First-principles data

NH3 adsorbed on the (0001) surface of Ru precovered with 1.9 Me-amd per nm² (1.59 nm² cell, Me-amd: N,N'-dimethylacetamidinate) was studied in r2SCAN+rVV10//rev-vdW-DF2 (remark: the same calculation in rev-vdW-DF2 missed its lab check on clean surfaces), where its adsorption energy (negative values indicate binding) equals -1.03 eV. Ni(EtCp)2 adsorbed on Ni/Si-terminated NiSi(111) precovered with 3.9 CH3 per nm² (periodic surface cell of 1.54 square nanometres) was studied in r2SCAN+rVV10//rev-vdW-DF2 (remark: the same calculation in rev-vdW-DF2 missed its lab check on clean surfaces), where its adsorption energy (negative values indicate binding) equals -1.36 eV and its adsorption energy difference from the bare surface (positive if weaker) equals 0.66 eV.